compound; case; theory; remark; result
AbA-BcB-AbA-stacked 3-layer WS2; sites lettered from the bottom, anions in capitals; HSE06 on r2SCAN+rVV10 geometries; not checked against measurements; "change in average atomic-site electrostatic potential from layer 1 to layer 2 (numbered from the bottom up) -41.9 mV; change in average atomic-site electrostatic potential from layer 2 to layer 3 (numbered from the bottom up) 41.9 mV"
5-layer stack of MoS2 in AbA CaC AbA BaB AbA stacking; sites lettered from the bottom, anions in capitals; HSE06 on r2SCAN+rVV10 geometries; not checked against measurements; "change in average atomic-site electrostatic potential from layer 1 to layer 2 (numbered from the bottom up) 56.6 mV; change in average atomic-site electrostatic potential from layer 2 to layer 3 (numbered from the bottom up) -51.3 mV; change in average atomic-site electrostatic potential from layer 3 to layer 4 (numbered from the bottom up) -1.2 mV; change in average atomic-site electrostatic potential from layer 4 to layer 5 (numbered from the bottom up) -6.5 mV"
4-layer stack of BN in Ab Bc Ca Bc stacking; sites lettered from the bottom, anions in capitals; DFT-LDA; not checked against measurements; "change in average atomic-site electrostatic potential from layer 1 to layer 2 (numbered from the bottom up) 163.4 mV; change in average atomic-site electrostatic potential from layer 2 to layer 3 (numbered from the bottom up) 141.4 mV; change in average atomic-site electrostatic potential from layer 3 to layer 4 (numbered from the bottom up) -157.3 mV"
a 5-layer stack of WSe2 in AbA CaC BcB CbC BcB stacking; sites lettered from the bottom, anions in capitals; optB86b-vdW; not checked against measurements; "change in average atomic-site electrostatic potential from layer 1 to layer 2 (numbered from the bottom up) 58.5 mV; change in average atomic-site electrostatic potential from layer 2 to layer 3 (numbered from the bottom up) 50.1 mV; change in average atomic-site electrostatic potential from layer 3 to layer 4 (numbered from the bottom up) 0.5 mV; change in average atomic-site electrostatic potential from layer 4 to layer 5 (numbered from the bottom up) -8.8 mV"
4L-MoSe2 in the AbA/BaB/AbA/BaB stacking configuration; sites lettered from the bottom, anions in capitals; rev-vdW-DF2 with spin-orbit coupling; not checked against measurements; "change in average atomic-site electrostatic potential from layer 1 to layer 2 (numbered from the bottom up) 9.5 mV; change in average atomic-site electrostatic potential from layer 2 to layer 3 (numbered from the bottom up) 0.0 mV; change in average atomic-site electrostatic potential from layer 3 to layer 4 (numbered from the bottom up) -9.5 mV"